Simulation summary

Within HSE06, missing O atom near the interface of a GeO2 film on Ge(001) (z = 4.9 Å into a-GeO2 (z = 0 at interface 2), bonding neighbors: 2 Ge) (remark: one site in one model; this method missed its lab check) is found to have an isotropic Ge-73 hyperfine coupling constant of the atom with the largest spin density, charge state +1 of -747.7 MHz.
Within HSE06 + Boltzmann transport with a constant mean free path, ZrTi2Ga4 [I4/mmm] (r2SCAN structure) (remark: the same calculation in r2SCAN missed its lab check; so anisotropic that a polycrystal's value can lie far from the mean) is found to have an ordinary RH at 295 K (H ∥ a, low-field limit, negative if electron-like) of 3.10 ×10⁻¹⁰ m³/C, a weak-field ordinary Hall constant at 295 K for a c-axis field (positive if hole-like) of 2.90 ×10⁻¹⁰ m³/C and a low-field ordinary Hall constant at 295 K, averaged over field directions (positive if hole-like) of 3.03 ×10⁻¹⁰ m³/C.
Within GGA-PBEsol, charge-compensated V-doped polar orthorhombic HfO2 (Pca2_1) with V on 12.5% and vacancies on 3.12% of the cation sites (zero external stress, one Hf27V4O64 SQS supercell, one domain, index 1 for the long axis and 3 for the polar axis, pointing along P relative to fluorite) (remark: not checked against measurements) is found to have a d33 of -2.9 pm/V, a d31 of -6.8 pm/V, a d32 of -1.0 pm/V, a d15 of -7.3 pm/V, a d24 of 11.2 pm/V and a film piezoelectric modulus d33,f under substrate clamping, along c of -4.81 pm/V.
Within vdW-DF2, BuOH adsorbed on bare W(110) (molecularly adsorbed at 0.88 per nm²) (remark: the same calculation in r2SCAN+rVV10 missed its lab check) is found to have an adsorption energy, negative when adsorption is favourable of -0.88 eV.